compound, case, theory, remark, initial-state In 1s binding-energy shift (relative to its element's mean in the defect-free film) [eV], initial-state In 1s binding-energy shift (relative to the same atom without the defect) [eV]
"InGaZnO4 (amorphous, quench rate = 270 K/ps)", "In atom (bonded to 6 O; 3.48 Å from the defect) at an O vacancy holding one H (charge -1; as H on metal; the missing O was bonded to 1 In, 1 Ga and 2 Zn; nearest metals Ga at 1.9 Å, Zn at 2.4 Å, Zn at 2.5 Å, In at 2.9 Å and Ga at 3.4 Å)", r2SCAN, "not checked against measurements; a learned potential made the glass; it may ionize in a larger cell; metals trap two of the electrons, and in HSE06 such forms are almost never as stable as charge +1; without the cell's charged background, about 0.2 eV higher per unit of positive charge; with the core hole its sign may differ", -0.17, 0.32
amorphous In2O3, "In atom (bonded to 5 O; 3.90 Å from the defect) at an O vacancy (charge 0; the missing O was bonded to 3 In; nearest metals In at 1.9 Å, In at 2.4 Å, In at 3.1 Å, In at 3.7 Å and In at 3.8 Å)", r2SCAN, not checked against measurements; a learned potential made the glass; the structure isn't a minimum in HSE06; it may ionize in a larger cell; includes a lasting rearrangement of the glass; with the core hole its sign may differ, -0.19, -0.18
"In-Ga-Zn oxide (amorphous, 2:1:2 metal atomic ratio)", "In atom (neighbours O at 2.00, 2.06, 2.08 and 2.12 Å; nearest metal Ga at 3.15 Å; 2.1 Å from the defect) at an O vacancy (charge +2; the missing O was bonded to 3 In and 1 Zn; nearest metals In at 2.1 Å, Zn at 2.1 Å, In at 2.3 Å, In at 2.7 Å and In at 3.3 Å)", r2SCAN, "not checked against measurements; a learned potential made the glass; without the cell's charged background, about 0.2 eV higher per unit of positive charge; with the core hole its sign may differ", 0.61, 0.61